## RbLaS2 (R-3m), -1.2% biaxial strain in the (10-10) plane
DFT (r2SCAN) results
static k value: 11.6

## Sc2BC2 (I4/mmm, tetragonal)
revTPSS results
theoretical E_gap: 0.00 eV

## gallium aluminum nitride (GaAlN2) (P3m1, trigonal), applied [11-20]–[1-100] shear of +6.75%
PBE0@PBE results
theoretical direct band gap: 4.781 eV

## Sn4SiGe3 (P3m1, trigonal), biaxially strained by +3% in the (0001) plane
PET-MAD-S 1.6 (machine-learned potential) results
mean atomic volume: 30.0 Å3/atom

## Cd2Cu2S3Se (Cm)
LAK results
D(E) averaged from about 0.2 eV below to about 0.2 eV above E_F: 0.517 states/eV per atom

## In3GaPAs3 (Pmm2, orthorhombic), biaxially strained by -3% in the (001) plane
PBE+D3(BJ) results
elastic strain energy: 13.69 meV atom⁻¹
mean in-plane stress (negative in compression): -2.772 GPa

## Sn3Ge5 (P3m1), -1% uniaxial strain along [1-100]
DFT-PBE results
mean atomic volume: 28.2 Å3/atom

## cadmoselite (cadmium(II) selenide)
DFT-PBEsol results
remark: without LO-TO splitting
highest-frequency Γ mode without LO–TO splitting: 186 1/cm

## InBAsBi (R3m, rhombohedral)
PET-MAD-S 1.6 (machine-learned potential) results
lowest q = 0 optical phonon frequency ν_opt (minus sign if imaginary): 55.19 1/cm

## Al2AsSb (P3m1, trigonal)
PET-OMat-S (machine-learned potential) results
elastic modulus C44: 26.79 GPa
Hill-averaged Poisson ratio: 0.264
Vickers hardness H_V from an empirical formula: 4.772 GPa
polycrystalline longitudinal sound velocity: 5.037 km/s
transverse elastic wave velocity in the polycrystal: 2.853 km/s
Debye temperature Θ_D from the average sound velocity: 315.6 K

## fcc metallic silver
SevenNet-0 (machine-learned potential) results
polycrystalline longitudinal sound velocity: 3.364 km/s
transverse elastic wave velocity in the polycrystal: 1.261 km/s
Debye temperature Θ_D from the average sound velocity: 162.3 K
measured: longitudinal speed of sound 3650 m/s, or 3.65 km/s (298 K), transverse speed of sound 1.61 km/s (isotropic), Debye temperature 210 K (fcc, at T near the Debye temperature, x-ray diffraction)

## tantalum niobium nitride (Ta3Nb2N5) (Amm2, orthorhombic), biaxially strained by +0.5% in the (001) plane
DFT (r2SCAN) results
theoretical E_gap: 0.00 eV